Calculated properties

According to r²SCAN, cubic IrNiTi₂ (Fm-3m) has a L* of 72, a colour parameter a* of -4, a CIELAB yellow-blue coordinate b* of -8 and a C* (CIELAB color) of 8.
According to r²SCAN, tetragonal As₂Np (P4/nmm) has a L* of 76, a colour parameter a* of -3, a CIELAB yellow-blue coordinate b* of 6 and a C* (CIELAB color) of 6.
At the r²SCAN level, cubic Ir₄YZr (F-43m) shows a L* of 86, a colour parameter a* of -2, a CIELAB yellow-blue coordinate b* of -1 and a C* (CIELAB color) of 2.
According to r²SCAN, monoclinic Ca₆Cu₂Si₇ (C2/m) has a L* of 72, a colour parameter a* of -1, a CIELAB yellow-blue coordinate b* of -4 and a C* (CIELAB color) of 4.
At the r²SCAN level, Zr4ZnGaN2 (P-6m2) shows a L* of 77, a colour parameter a* of -1, a CIELAB yellow-blue coordinate b* of -1 and a C* (CIELAB color) of 1.
According to r²SCAN, trigonal In₂Rh₃Sn (P-3m1) has a L* of 74, a colour parameter a* of 0.00, a CIELAB yellow-blue coordinate b* of 4 and a C* (CIELAB color) of 4.
According to r²SCAN, monoclinic Ag₂Cu₃Pd₂ (C2/m) has a L* of 81, a colour parameter a* of 1, a CIELAB yellow-blue coordinate b* of 6 and a C* (CIELAB color) of 6.
At the r²SCAN level, orthorhombic Au₃Y₂Zn (Fmmm) shows a L* of 84, a colour parameter a* of -6, a CIELAB yellow-blue coordinate b* of 18 and a C* (CIELAB color) of 19.
According to r²SCAN, rhombohedral Mg₂Ni₃Sc₂ (R-3m) has a L* of 77, a colour parameter a* of 1, a CIELAB yellow-blue coordinate b* of 10 and a C* (CIELAB color) of 10.
According to r²SCAN, CaMg2Ga2 (I4/mmm) has a L* of 83, a colour parameter a* of 2, a CIELAB yellow-blue coordinate b* of 18 and a C* (CIELAB color) of 18.
At the r²SCAN level, tetragonal Mg₅Zn₃ (I4/mmm) shows a L* of 95, a colour parameter a* of 0.00, a CIELAB yellow-blue coordinate b* of -1 and a C* (CIELAB color) of 1.
According to r²SCAN, tetragonal GaZnZr₆ (P4/mmm) has a L* of 81, a colour parameter a* of 1, a CIELAB yellow-blue coordinate b* of 4 and a C* (CIELAB color) of 4.
At the r²SCAN level, monoclinic Ni₂ScZr₂ (C2/m) shows a L* of 78, a colour parameter a* of 0.00, a CIELAB yellow-blue coordinate b* of -1 and a C* (CIELAB color) of 1.
At the r²SCAN level, orthorhombic Al₃Ge₂La₃ (Cmcm) shows a L* of 74, a colour parameter a* of 2, a CIELAB yellow-blue coordinate b* of 0.00 and a C* (CIELAB color) of 2.
At the r²SCAN level, orthorhombic Mg₃Pd₃Sn (Cmmm) shows a L* of 82, a colour parameter a* of 4, a CIELAB yellow-blue coordinate b* of 22 and a C* (CIELAB color) of 22.
According to r²SCAN, Fe3Cu (Cmmm) has a L* of 79, a colour parameter a* of 1, a CIELAB yellow-blue coordinate b* of 6 and a C* (CIELAB color) of 6.
At the r²SCAN+rVV10 level, monoclinic AsSe₂Te₃Y₆ (C2/m) shows a L* of 59, a colour parameter a* of 13, a CIELAB yellow-blue coordinate b* of 14 and a C* (CIELAB color) of 19.
According to r²SCAN, V4GeC2Sb (P-6m2) has a L* of 77, a colour parameter a* of -1, a CIELAB yellow-blue coordinate b* of 4 and a C* (CIELAB color) of 5.
According to r²SCAN, La3YPt8 (R3m) has a L* of 80, a colour parameter a* of 1, a CIELAB yellow-blue coordinate b* of 4 and a C* (CIELAB color) of 4.
According to r²SCAN, Ir2FeAl (P4/mmm) has a L* of 79, a colour parameter a* of 0.00, a CIELAB yellow-blue coordinate b* of 3 and a C* (CIELAB color) of 3.
At the r²SCAN level, tetragonal AgPd₁₂Zr₃ (P4/mmm) shows a L* of 84, a colour parameter a* of -4, a CIELAB yellow-blue coordinate b* of 1 and a C* (CIELAB color) of 4.
At the r²SCAN level, tetragonal N₂Sn₂Sr₃ (I4/mmm) shows a L* of 63, a colour parameter a* of 0.00, a CIELAB yellow-blue coordinate b* of -8 and a C* (CIELAB color) of 8.
According to r²SCAN, monoclinic Au₆GaHf₂ (C2/m) has a L* of 77, a colour parameter a* of 2, a CIELAB yellow-blue coordinate b* of 2 and a C* (CIELAB color) of 2.
At the r²SCAN level, Mg2Ni12P7 (P-3) shows a L* of 76, a colour parameter a* of 0.00, a CIELAB yellow-blue coordinate b* of 7 and a C* (CIELAB color) of 7.